We ran HSE06 on near-interface V_Ge in a SiO2/Si0.75Ge0.25(110) stack (Si0.75Ge0.25 strained to the Si lattice) (at a depth of 6.8 Å in the Si0.75Ge0.25 from interface 1, with 1 Ge + 3 Si as nearest neighbors) (remark: one site in one model; a nearby site is lower; a lower state of another sort isn't counted; this method missed its lab check; includes rebonding) and found that its ε_vert(-1→-2) − E_VBM(Si0.75Ge0.25) is 1.02 eV, its Franck-Condon shift in the final state of the -1 → -2 charge transition is 0.49 eV, its ε_vert(-2→-1) − E_VBM(Si0.75Ge0.25) is 0.48 eV, its Franck-Condon shift in the final state of the -2 → -1 charge transition is 0.05 eV and its configuration-coordinate difference ΔQ between the -1 and -2 charge states is 7.5 amu^½ Å.
We ran HSE06 on V_Si near the interface of HfO2/SiO2 on Si0.75Ge0.25(001) strained to Si (IF 4, lower (001) Si0.75Ge0.25 face against SiO2, depth 7.3 Å in Si0.75Ge0.25, NN: 1 Ge, 3 Si) (remark: one site in one model; a nearby site is lower; a lower state of another sort isn't counted; includes a wider rearrangement of the stack; not converged with the cell's size; this method missed its lab check; includes rebonding) and found that its ε_vert(-1→-2) − E_VBM(Si0.75Ge0.25) is 0.82 eV, its Franck-Condon shift in the final state of the -1 → -2 charge transition is 0.28 eV, its ε_vert(-2→-1) − E_VBM(Si0.75Ge0.25) is 0.32 eV, its Franck-Condon shift in the final state of the -2 → -1 charge transition is 0.22 eV and its configuration-coordinate difference ΔQ between the -1 and -2 charge states is 3.9 amu^½ Å.